| Formula | Case | Functional | Nickel–ammonia Wiberg bond order |
|---|---|---|---|
| [Ni(NH3)6]2+ in water | octahedral, S = 1 | ωB97M-V/SMD//B3LYP-D4 with no outer waters | 0.19 |